Relaxed structures from a DFT study of interstitial C near the interface of SiO2 on the polar faces of 4H-SiC (model 3)

They can include metastable forms and reference structures, such as a clean host or a free molecule. Learned potentials proposed many of the starting structures, and made any amorphous part.

A periodic cell (C92H8O62Si119, charge -1, net moment 1 μB), relaxed in r2SCAN:
281
Lattice="11.0972 0 0 -0.4268 11.089 0 -0.2774 0.1456 26.3739" pbc="T T T"
C 4.125 4.519 0.59
C 0.04 0.067 0.744
C 8.033 0.8 0.663
C 5.031 1.539 0.694
C 1.962 2.2 0.748
C 10.135 3.026 0.722
C 7.141 3.78 0.669
C 1.165 5.24 0.745
C 3.3 7.505 0.67
C 5.514 9.656 0.688
C 9.306 5.982 0.788
C 6.315 6.726 0.76
C 0.349 8.188 0.784
C 8.516 8.995 0.816
C 2.417 10.425 0.844
Si 3.72 2.773 1.217
Si 9.774 1.275 1.261
Si 6.741 2.041 1.296
Si 0.733 3.517 1.326
Si 8.855 4.258 1.309
Si 5.85 4.997 1.289
Si 2.876 5.762 1.274
Si 8.035 7.217 1.334
Si 5.017 7.956 1.322
Si 4.193 10.894 1.277
Si -0.093 6.478 1.355
Si 2.034 8.669 1.389
Si 10.242 9.452 1.39
Si 7.178 10.195 1.363
Si 1.628 0.558 1.614
C 9.733 1.287 3.193
C 6.731 2.032 3.192
C 3.727 2.773 3.157
C 0.751 3.51 3.225
C 8.86 4.247 3.209
C 5.863 4.991 3.188
C 2.89 5.736 3.19
C -0.091 6.47 3.249
C 8.023 7.227 3.226
C 5.025 7.953 3.218
C 7.172 10.174 3.24
C 4.173 10.898 3.198
C 2.043 8.681 3.277
C 10.182 9.437 3.278
C 1.617 0.555 3.407
Si 6.306 0.308 3.841
Si 8.443 2.519 3.826
Si 5.441 3.266 3.809
Si 2.463 4.01 3.824
Si 7.581 5.485 3.827
Si 4.59 6.225 3.831
Si 3.349 1.059 3.876
Si 0.315 1.804 3.897
Si 10.57 4.748 3.851
Si 1.616 6.954 3.87
Si 9.733 7.706 3.87
Si 6.733 8.442 3.85
Si 3.75 9.178 3.862
Si 0.77 9.897 3.943
Si 8.886 10.662 3.864
C 6.307 0.301 5.739
C 8.441 2.518 5.731
C 5.447 3.262 5.715
C 2.467 4.004 5.733
C 7.583 5.482 5.729
C 4.593 6.222 5.732
C 6.731 8.435 5.746
C 3.334 1.052 5.768
C 0.324 1.794 5.782
C 10.577 4.745 5.751
C 1.617 6.956 5.766
C 9.725 7.702 5.767
C 3.747 9.18 5.761
C 0.765 9.909 5.819
C 8.875 10.655 5.761
Si 6.728 2.028 6.345
Si 5.872 4.989 6.345
Si 1.615 0.56 6.4
Si 9.717 1.291 6.378
Si 3.747 2.779 6.365
Si 0.762 3.519 6.38
Si 8.868 4.249 6.351
Si 2.893 5.725 6.372
Si -0.091 6.47 6.385
Si 8.014 7.206 6.365
Si 5.022 7.942 6.37
Si 2.046 8.676 6.407
Si 10.148 9.421 6.408
Si 7.163 10.155 6.368
Si 4.177 10.9 6.38
C 6.726 2.022 8.231
C 3.739 2.775 8.25
C 8.875 4.25 8.236
C 5.869 4.987 8.235
C 1.61 0.558 8.296
C 9.72 1.283 8.257
C 0.765 3.516 8.272
C 2.888 5.726 8.266
C -0.087 6.477 8.278
C 8.018 7.205 8.252
C 5.016 7.936 8.261
C 2.04 8.678 8.298
C 10.149 9.422 8.301
C 7.161 10.144 8.258
C 4.168 10.895 8.265
Si 7.16 3.755 8.836
Si 10.994 0.06 8.928
Si 8.012 0.785 8.863
Si 5.009 1.539 8.873
Si 2.045 2.285 8.917
Si 10.15 3.006 8.874
Si 4.159 4.49 8.887
Si 1.185 5.241 8.91
Si 9.302 5.98 8.88
Si 6.313 6.713 8.869
Si 3.312 7.44 8.92
Si 0.333 8.198 8.943
Si 8.447 8.918 8.919
Si 5.449 9.66 8.885
Si 2.462 10.405 8.915
C 8.004 0.77 10.736
C 7.163 3.754 10.701
C 6.319 6.714 10.749
C -0.111 0.065 10.84
C 4.997 1.535 10.758
C 2.047 2.289 10.825
C 10.15 2.993 10.754
C 4.15 4.488 10.78
C 1.178 5.241 10.809
C 9.317 5.982 10.764
C 3.301 7.433 10.83
C 8.457 8.906 10.833
C 5.445 9.65 10.771
C 2.458 10.407 10.809
C 0.338 8.21 10.863
Si 6.724 2.022 11.29
Si 8.88 4.246 11.314
Si 5.877 4.984 11.314
Si 1.609 0.559 11.439
Si 9.669 1.292 11.428
Si 0.741 3.515 11.411
Si 8.025 7.16 11.438
Si 5.025 7.918 11.393
Si 7.157 10.139 11.39
Si 4.174 10.891 11.394
Si 3.762 2.779 11.47
Si 2.876 5.699 11.47
Si -0.088 6.477 11.457
Si 2.052 8.698 11.488
Si 10.151 9.438 11.515
C 6.717 1.999 13.1
C 8.904 4.255 13.135
C 5.858 4.988 13.131
C 1.61 0.588 13.322
C 0.709 3.518 13.291
C 5.029 7.883 13.267
C 7.141 10.112 13.265
C 4.191 10.883 13.278
C 9.616 1.299 13.35
C 3.792 2.782 13.448
C 2.866 5.673 13.424
C -0.067 6.485 13.37
C 8.03 7.115 13.362
C 2.083 8.722 13.422
C 10.158 9.462 13.481
Si 6.324 0.335 13.777
Si 0.241 1.793 13.839
Si 6.742 8.353 13.846
Si 3.363 1.026 13.92
Si 8.285 2.655 13.872
Si 5.65 3.302 13.904
Si 10.513 4.758 13.883
Si 7.538 5.268 13.896
Si 4.631 6.14 13.866
Si 2.387 3.914 14.042
Si 1.646 6.988 14.005
Si 9.717 7.683 14.014
Si 3.855 9.16 13.966
Si 8.78 10.663 14.001
Si 0.811 9.993 14.069
C 7.166 3.729 15.119
O 6.443 0.549 15.394
O 3.426 0.848 15.543
O 0.096 1.854 15.452
O 10.214 4.822 15.512
O 4.834 5.941 15.48
H 9.708 7.644 15.497
O 6.703 8.251 15.472
O 1.749 7.162 15.633
O 4.222 9.136 15.601
O 8.457 10.678 15.636
O 2.046 3.634 15.678
O 1.025 10.241 15.714
H 7.172 3.723 16.204
Si 1.01 2.639 16.523
Si 5.548 8.739 16.499
Si 7.108 11.1 16.459
Si 2.409 0.164 16.6
Si 10.502 4.865 17.103
Si 4.697 6.044 17.08
Si 1.838 6.751 17.188
O 1.706 1.441 17.339
O 6.299 9.945 17.282
O 7.908 1.194 17.471
O -0.017 3.406 17.508
O 0.594 5.836 17.501
O 3.161 5.896 17.497
O 5.218 7.525 17.512
O 5.479 4.844 17.8
O 2.745 10.533 17.811
O 9.303 5.476 18.006
O 1.754 7.935 18.266
Si 7.592 1.654 18.969
O 7.011 3.16 19.001
Si 5.697 4.081 19.21
Si 9.605 6.256 19.431
O 10.466 7.645 19.355
Si 2.582 10.499 19.426
O 4.443 3.146 19.626
Si 0.884 8.204 19.621
O 6.531 0.653 19.688
O 8.988 1.614 19.786
O 1.144 9.81 19.811
O 3.83 9.579 19.912
O 8.155 6.646 20.007
O 3.062 0.903 20.064
O 5.96 5.194 20.345
O 10.411 5.156 20.325
O 5.875 7.849 20.526
Si 3.833 2.148 20.765
Si 6.756 6.525 20.803
O 1.419 7.476 20.946
Si 4.75 8.894 21.061
Si 6.273 0.573 21.304
Si 9.047 1.69 21.397
O 5.026 1.525 21.668
O 2.893 2.988 21.759
O 9.423 3.186 21.833
Si 10.365 4.501 21.807
O 5.561 10.135 21.756
O 10.11 0.643 21.998
O 7.593 1.229 21.979
O 2.86 5.637 22.002
O 3.778 8.084 22.042
Si 2.401 7.209 22.224
O 0.704 4.151 22.426
O 7.095 6.34 22.377
Si 2.313 4.243 22.6
O 9.646 5.588 22.733
O 8.722 9.637 23.265
Si 8.268 5.979 23.426
Si 9.491 11.053 23.448
C 1.642 7.643 23.899
O 0.406 7.961 24.023
O -0.137 11.077 24.111
O 2.741 4.176 24.18
O 8.606 7.251 24.333
O 9.001 0.85 24.443
Si 8.053 8.732 24.427
O 7.853 4.838 24.472
O 6.444 8.621 24.532
O 5.313 4.264 24.599
O 7.051 2.416 24.672
O 3.994 6.472 24.735
O 3.933 9.125 24.726
O 5.943 11.094 24.67
Si 3.906 4.891 25.08
Si 3.044 7.779 25.122
Si 7.568 0.992 25.18
Si 6.765 3.895 25.185
Si 5.366 9.664 25.198
Si 0.825 0.406 25.559
O 1.362 1.984 25.705
O 8.542 9.444 25.79
O 1.749 10.57 25.794
H 4.762 1.661 25.969
H 9.892 3.198 25.998
H 0.845 5.401 26.018
H 6.036 6.885 26.038
H 0.089 8.321 26.046
H 9.07 6.152 26.073

A periodic cell (C92H8O62Si119, charge -1, net moment 1 μB), relaxed in r2SCAN:
281
Lattice="11.0972 0 0 -0.4268 11.089 0 -0.2774 0.1456 26.3739" pbc="T T T"
C 8.072 0.774 0.648
C 4.147 4.49 0.607
C 3.295 7.476 0.594
C 0.075 0.056 0.721
C 5.056 1.518 0.707
C 10.16 3.009 0.721
C 7.159 3.753 0.668
C 1.178 5.218 0.741
C 5.523 9.644 0.686
C 1.997 2.189 0.766
C 9.32 5.962 0.782
C 6.333 6.701 0.763
C 0.361 8.175 0.775
C 8.529 8.974 0.794
C 2.457 10.417 0.874
Si 9.813 1.25 1.25
Si 3.742 2.747 1.242
Si 6.772 2.01 1.289
Si 0.757 3.492 1.331
Si 8.875 4.235 1.304
Si 5.873 4.972 1.295
Si 2.889 5.735 1.26
Si -0.08 6.459 1.348
Si 8.051 7.201 1.329
Si 5.031 7.936 1.297
Si 4.216 10.883 1.307
Si 2.054 8.663 1.367
Si 10.256 9.457 1.366
Si 7.2 10.178 1.353
Si 1.643 0.541 1.598
C 9.752 1.275 3.191
C 6.753 2.016 3.191
C 3.749 2.76 3.174
C 0.766 3.5 3.23
C 8.876 4.235 3.206
C 5.88 4.975 3.191
C 2.904 5.726 3.178
C -0.077 6.46 3.241
C 8.037 7.214 3.222
C 5.028 7.938 3.199
C 7.187 10.161 3.234
C 4.197 10.888 3.219
C 2.059 8.663 3.262
C 10.194 9.424 3.263
C 1.633 0.544 3.403
Si 6.326 0.296 3.846
Si 8.463 2.506 3.823
Si 5.461 3.25 3.813
Si 2.479 3.998 3.823
Si 10.585 4.736 3.849
Si 7.597 5.473 3.825
Si 4.603 6.211 3.824
Si 6.743 8.431 3.837
Si 3.361 1.045 3.881
Si 0.332 1.79 3.895
Si 1.629 6.943 3.862
Si 9.746 7.699 3.862
Si 3.761 9.167 3.858
Si 0.784 9.888 3.928
Si 8.902 10.651 3.856
C 6.321 0.295 5.744
C 8.454 2.512 5.731
C 5.461 3.254 5.719
C 2.478 4 5.733
C 7.594 5.476 5.729
C 4.603 6.215 5.727
C 6.738 8.428 5.738
C 3.345 1.045 5.773
C 0.336 1.788 5.782
C 10.587 4.741 5.75
C 1.626 6.949 5.761
C 9.735 7.696 5.762
C 3.755 9.172 5.758
C 0.775 9.901 5.811
C 8.886 10.647 5.758
Si 6.742 2.023 6.346
Si 8.879 4.244 6.35
Si 5.882 4.983 6.343
Si 1.625 0.553 6.397
Si 9.729 1.285 6.376
Si 3.758 2.773 6.364
Si 0.772 3.514 6.378
Si 2.902 5.72 6.37
Si -0.082 6.466 6.381
Si 8.024 7.201 6.36
Si 5.03 7.935 6.366
Si 2.054 8.67 6.403
Si 10.159 9.416 6.403
Si 7.174 10.149 6.365
Si 4.188 10.895 6.378
C 6.733 2.021 8.233
C 8.882 4.25 8.237
C 5.874 4.987 8.235
C 8.024 7.204 8.25
C 1.615 0.556 8.296
C 9.727 1.282 8.257
C 3.745 2.775 8.251
C 0.772 3.516 8.273
C 2.894 5.726 8.266
C -0.08 6.477 8.278
C 5.021 7.935 8.26
C 2.045 8.677 8.297
C 10.155 9.421 8.3
C 7.169 10.142 8.258
C 4.174 10.893 8.265
Si 7.165 3.756 8.834
Si 10.999 0.059 8.928
Si 8.018 0.784 8.861
Si 5.014 1.539 8.87
Si 2.05 2.285 8.916
Si 10.156 3.005 8.873
Si 4.163 4.492 8.887
Si 1.19 5.242 8.91
Si 9.309 5.981 8.879
Si 6.318 6.714 8.867
Si 3.316 7.441 8.92
Si 0.338 8.198 8.943
Si 8.453 8.917 8.918
Si 5.455 9.659 8.882
Si 2.467 10.405 8.914
C 8.006 0.774 10.736
C 7.164 3.76 10.7
C 6.321 6.72 10.749
C -0.111 0.069 10.842
C 4.998 1.54 10.756
C 2.048 2.294 10.828
C 10.151 2.998 10.755
C 4.149 4.495 10.784
C 1.179 5.247 10.813
C 9.32 5.988 10.768
C 3.302 7.439 10.833
C 8.459 8.91 10.836
C 5.447 9.655 10.77
C 2.457 10.412 10.81
C 0.338 8.215 10.868
Si 6.725 2.027 11.285
Si 8.881 4.251 11.311
Si 5.877 4.991 11.311
Si 1.609 0.565 11.441
Si 9.67 1.298 11.427
Si 0.742 3.522 11.413
Si 8.026 7.165 11.44
Si 5.026 7.926 11.392
Si 7.157 10.143 11.39
Si 4.173 10.897 11.389
Si 3.763 2.785 11.469
Si 2.873 5.709 11.476
Si -0.085 6.484 11.466
Si 2.052 8.704 11.492
Si 10.151 9.444 11.518
C 6.715 2.009 13.096
C 8.901 4.264 13.133
C 5.853 4.999 13.129
C 1.604 0.601 13.325
C 0.707 3.53 13.294
C 5.026 7.895 13.266
C 7.138 10.121 13.266
C 4.186 10.896 13.271
C 9.612 1.311 13.354
C 2.861 5.691 13.439
C -0.066 6.497 13.388
C 8.025 7.122 13.371
C 2.078 8.736 13.427
C 3.79 2.792 13.454
C 10.15 9.472 13.486
Si 6.317 0.344 13.769
Si 0.237 1.808 13.845
Si 3.358 1.034 13.924
Si 8.282 2.665 13.864
Si 5.646 3.312 13.896
Si 10.506 4.769 13.891
Si 7.534 5.276 13.888
Si 4.628 6.155 13.865
Si 6.736 8.365 13.852
Si 2.385 3.928 14.046
Si 1.645 7.012 14.04
Si 9.713 7.695 14.023
Si 3.85 9.175 13.962
Si 8.773 10.676 14.007
Si 0.803 10.006 14.072
C 7.161 3.74 15.115
O 6.42 0.561 15.385
O 3.418 0.847 15.547
O 0.083 1.884 15.457
O 10.181 4.825 15.517
O 4.839 5.969 15.477
H 9.699 7.661 15.506
O 6.692 8.268 15.479
O 4.216 9.165 15.595
O 8.441 10.709 15.641
O 2.044 3.652 15.679
O 1.752 7.232 15.674
O 1.002 10.258 15.717
H 7.164 3.735 16.201
Si 1.005 2.664 16.527
Si 5.533 8.768 16.5
Si 7.086 11.13 16.458
Si 2.39 0.176 16.605
Si 10.479 4.889 17.107
Si 4.67 6.078 17.073
Si 1.822 6.784 17.231
O 1.698 1.463 17.336
O 6.286 9.97 17.284
O 7.853 1.248 17.45
O -0.007 3.444 17.516
O 0.546 5.896 17.474
O 3.134 5.895 17.476
O 5.175 7.561 17.512
O 5.457 4.891 17.796
O 2.697 10.531 17.823
O 9.285 5.488 18.025
O 1.783 7.86 18.428
Si 7.531 1.718 18.947
O 6.947 3.218 18.986
Si 5.64 4.134 19.212
O 10.473 7.619 19.449
Si 2.522 10.541 19.444
Si 9.582 6.246 19.465
O 4.38 3.204 19.614
O 6.474 0.711 19.667
O 8.927 1.724 19.745
Si 0.868 8.22 19.741
O 1.095 9.832 19.812
O 3.783 9.642 19.942
O 2.987 0.966 20.031
O 8.127 6.651 20.021
O 10.375 5.121 20.34
O 5.898 5.252 20.347
O 5.847 7.907 20.517
Si 3.759 2.2 20.748
Si 6.715 6.574 20.802
Si 4.743 8.972 21.062
O 1.346 7.614 21.17
Si 6.218 0.651 21.287
Si 8.993 1.684 21.358
O 4.941 1.563 21.648
O 2.847 3.079 21.738
O 5.554 10.206 21.747
O 9.921 0.473 21.803
Si 10.34 4.479 21.829
O 7.503 1.369 21.948
O 9.498 3.113 21.885
O 2.816 5.726 22.085
O 3.795 8.16 22.073
Si 2.451 7.3 22.316
O 7.04 6.397 22.382
O 0.682 4.246 22.488
Si 2.287 4.298 22.633
O 9.566 5.564 22.716
O 8.492 9.568 23.149
O 1.05 10.361 23.096
Si 9.471 10.894 23.29
Si 8.207 5.995 23.422
C 0.079 10.792 23.829
O 2.02 7.537 23.892
O 2.722 4.212 24.205
O 8.63 7.251 24.324
O 9.074 0.732 24.381
Si 7.988 8.708 24.405
O 7.751 4.887 24.474
O 5.284 4.071 24.619
O 6.391 8.547 24.579
O 7.211 2.397 24.667
O 3.943 9.113 24.702
O 5.991 11.072 24.665
O 4.123 6.399 24.774
Si 7.668 0.938 25.149
Si 3.942 4.814 25.109
Si 3.183 7.718 25.055
Si 6.776 3.833 25.188
Si 5.371 9.667 25.203
Si 0.9 0.393 25.467
O 1.429 1.992 25.725
O 8.508 9.426 25.758
O 1.858 10.598 25.834
H 4.767 1.628 25.982
H 9.927 3.174 25.996
H 0.853 5.353 26.015
H 6.067 6.849 26.043
H 0.091 8.351 26.049
H 9.072 6.13 26.066

A periodic cell (C92H8O62Si119, charge -1, net moment 1 μB), relaxed in r2SCAN:
281
Lattice="11.0972 0 0 -0.4268 11.089 0 -0.2774 0.1456 26.3739" pbc="T T T"
C 8.028 0.757 0.636
C 4.133 4.462 0.636
C 3.306 7.438 0.585
C 0.053 0.044 0.735
C 10.15 2.99 0.727
C 7.146 3.736 0.688
C 5.517 9.619 0.696
C 5.037 1.51 0.752
C 2 2.176 0.803
C 1.173 5.196 0.754
C 9.32 5.944 0.788
C 6.341 6.689 0.763
C 0.36 8.155 0.792
C 2.475 10.408 0.821
C 8.542 8.95 0.851
Si 9.78 1.235 1.252
Si 6.743 1.998 1.324
Si 3.738 2.729 1.29
Si 0.751 3.472 1.349
Si 8.868 4.22 1.314
Si 5.864 4.962 1.308
Si 2.883 5.718 1.278
Si 5.032 7.917 1.297
Si 2.072 8.706 1.288
Si 4.161 10.856 1.293
Si -0.078 6.445 1.362
Si 8.055 7.179 1.353
Si 10.262 9.433 1.402
Si 7.186 10.153 1.355
Si 1.708 0.471 1.553
C 9.743 1.255 3.188
C 6.753 2.001 3.213
C 3.745 2.745 3.204
C 0.763 3.482 3.241
C 8.874 4.218 3.215
C 5.878 4.961 3.201
C 2.902 5.708 3.19
C 8.037 7.193 3.239
C 5.03 7.918 3.201
C 2.065 8.644 3.235
C 7.191 10.141 3.237
C 4.212 10.874 3.23
C -0.078 6.441 3.251
C 10.208 9.412 3.288
C 1.638 0.522 3.38
Si 8.463 2.489 3.833
Si 5.458 3.235 3.829
Si 2.475 3.983 3.838
Si 7.596 5.455 3.837
Si 4.6 6.198 3.832
Si 6.742 8.413 3.843
Si 3.758 9.154 3.849
Si 6.326 0.275 3.855
Si 3.362 1.018 3.883
Si 0.34 1.761 3.882
Si 10.585 4.72 3.858
Si 1.633 6.939 3.857
Si 9.751 7.683 3.872
Si 0.805 9.87 3.925
Si 8.904 10.631 3.862
C 8.457 2.496 5.739
C 5.463 3.238 5.732
C 2.476 3.984 5.744
C 7.594 5.457 5.739
C 4.603 6.198 5.735
C 6.738 8.411 5.745
C 6.326 0.278 5.754
C 3.344 1.027 5.778
C 0.337 1.767 5.778
C 10.587 4.724 5.758
C 1.627 6.935 5.763
C 9.737 7.679 5.771
C 3.757 9.153 5.759
C 0.782 9.884 5.814
C 8.887 10.63 5.764
Si 1.627 0.534 6.397
Si 9.733 1.267 6.378
Si 6.744 2.005 6.353
Si 3.757 2.755 6.368
Si 0.771 3.494 6.38
Si 8.88 4.226 6.357
Si 5.882 4.967 6.351
Si 2.901 5.706 6.374
Si -0.078 6.45 6.384
Si 8.025 7.184 6.364
Si 5.029 7.92 6.368
Si 2.058 8.653 6.403
Si 10.165 9.4 6.403
Si 7.176 10.132 6.37
Si 4.189 10.875 6.378
C 6.735 2.005 8.24
C 8.883 4.233 8.244
C 5.875 4.971 8.243
C 1.616 0.54 8.3
C 9.729 1.265 8.261
C 3.746 2.758 8.256
C 0.772 3.498 8.277
C 2.895 5.71 8.271
C -0.079 6.46 8.282
C 8.026 7.188 8.255
C 5.023 7.918 8.264
C 2.047 8.66 8.301
C 10.158 9.405 8.303
C 7.171 10.124 8.264
C 4.176 10.877 8.268
Si 7.167 3.739 8.839
Si 8.021 0.767 8.864
Si 5.015 1.522 8.872
Si 2.051 2.268 8.918
Si 10.158 2.988 8.876
Si 4.163 4.475 8.889
Si 1.191 5.225 8.912
Si 9.311 5.965 8.882
Si 6.32 6.699 8.87
Si 3.318 7.425 8.922
Si 0.341 8.182 8.944
Si 8.456 8.901 8.919
Si 5.457 9.643 8.884
Si 2.468 10.388 8.914
Si 10.574 11.132 8.929
C 8.008 0.758 10.74
C 7.167 3.744 10.706
C 5 1.524 10.76
C 2.049 2.278 10.832
C 10.153 2.982 10.76
C 4.151 4.479 10.788
C 1.18 5.231 10.817
C 9.322 5.972 10.773
C 6.323 6.704 10.753
C 3.304 7.423 10.837
C 8.461 8.893 10.839
C 5.448 9.64 10.772
C 2.458 10.396 10.812
C -0.536 11.142 10.846
C 0.34 8.199 10.871
Si 6.727 2.011 11.286
Si 8.884 4.236 11.315
Si 5.879 4.975 11.312
Si 1.61 0.549 11.442
Si 9.672 1.282 11.429
Si 0.744 3.506 11.415
Si 8.028 7.148 11.441
Si 5.028 7.91 11.393
Si 7.159 10.127 11.389
Si 4.173 10.88 11.388
Si 3.765 2.769 11.47
Si 2.875 5.693 11.476
Si -0.083 6.468 11.467
Si 2.053 8.688 11.493
Si 10.152 9.427 11.518
C 6.717 1.993 13.098
C 8.905 4.249 13.139
C 5.856 4.983 13.131
C 1.605 0.585 13.328
C 0.71 3.516 13.298
C 5.028 7.88 13.268
C 7.14 10.106 13.266
C 4.185 10.878 13.271
C 9.614 1.296 13.357
C 2.863 5.675 13.441
C -0.064 6.483 13.39
C 8.027 7.106 13.373
C 2.079 8.72 13.432
C 3.792 2.776 13.457
C 10.15 9.457 13.488
Si 6.315 0.326 13.763
Si 0.238 1.794 13.847
Si 3.359 1.018 13.923
Si 8.284 2.649 13.866
Si 5.647 3.295 13.897
Si 10.512 4.756 13.894
Si 7.536 5.261 13.889
Si 4.63 6.14 13.862
Si 6.739 8.35 13.851
Si 2.389 3.914 14.047
Si 1.647 6.996 14.04
Si 9.714 7.679 14.024
Si 3.852 9.159 13.964
Si 8.773 10.662 14.006
Si 0.801 9.99 14.071
C 7.163 3.724 15.117
O 6.403 0.533 15.38
O 3.416 0.831 15.547
O 0.082 1.876 15.461
O 10.2 4.824 15.526
O 4.841 5.954 15.475
H 9.701 7.646 15.508
O 6.699 8.256 15.479
O 4.217 9.144 15.6
O 8.436 10.7 15.642
O 2.049 3.641 15.683
O 1.755 7.211 15.678
O 0.995 10.243 15.718
H 7.166 3.719 16.202
Si 7.075 11.116 16.447
Si 1.008 2.655 16.526
Si 5.539 8.75 16.499
Si 2.383 0.163 16.598
Si 10.497 4.886 17.113
Si 4.681 6.058 17.067
Si 1.839 6.773 17.234
O 1.696 1.449 17.337
O 6.288 9.956 17.287
O 7.822 1.257 17.422
O 0.003 3.438 17.524
O 0.563 5.89 17.504
O 3.148 5.881 17.485
O 5.19 7.538 17.511
O 5.464 4.858 17.78
O 2.686 10.515 17.82
O 9.305 5.489 18.034
O 1.813 7.86 18.428
Si 7.518 1.706 18.924
O 6.96 3.215 19.022
Si 5.648 4.138 19.213
Si 2.531 10.549 19.435
Si 9.6 6.267 19.46
O 10.505 7.632 19.456
O 6.444 0.71 19.636
O 4.38 3.227 19.644
O 8.937 1.655 19.696
Si 0.909 8.204 19.747
O 3.804 9.682 19.949
O 1.126 9.819 19.857
O 2.969 0.978 20.012
O 8.144 6.688 19.998
O 5.909 5.289 20.312
O 10.373 5.166 20.374
O 5.881 7.961 20.431
Si 3.737 2.205 20.747
Si 6.72 6.619 20.751
Si 4.78 8.99 21.037
O 1.402 7.592 21.174
Si 6.203 0.671 21.257
Si 8.991 1.684 21.304
O 4.913 1.55 21.641
O 2.78 3.037 21.738
O 5.595 10.221 21.737
O 9.879 0.46 21.839
O 9.568 3.077 21.819
Si 10.319 4.495 21.845
O 7.482 1.445 21.87
O 3.86 8.117 22.023
O 2.878 5.663 22.051
O 6.998 6.486 22.339
Si 2.534 7.236 22.289
O 0.663 4.323 22.516
Si 2.272 4.278 22.638
O 9.439 5.473 22.752
Si 8.098 6.018 23.419
O 9.249 9.441 23.353
Si 9.387 11.057 23.369
O 2.147 10.504 23.824
O 2.106 7.462 23.861
O -0.127 0.754 24.139
O 8.482 0.319 24.18
O 2.68 4.173 24.211
O 8.565 7.234 24.334
Si 8.231 8.784 24.449
O 7.517 4.989 24.477
O 6.624 8.941 24.48
O 7.361 2.47 24.662
O 5.202 3.855 24.677
O 4.095 8.927 24.673
C 1.421 10.291 24.745
O 6.002 0.195 24.785
O 4.169 6.275 24.774
Si 3.914 4.709 25.141
Si 3.248 7.606 25.065
Si 7.408 0.954 25.168
Si 6.725 3.823 25.22
Si 5.373 9.722 25.213
Si 0.737 0.513 25.501
O 1.465 2 25.76
O 8.745 9.327 25.864
H 4.722 1.639 26.031
H 9.912 3.173 26.002
H 0.849 5.334 26.029
H 6.092 6.833 26.041
H 9.067 6.117 26.072
H 0.062 8.329 26.069
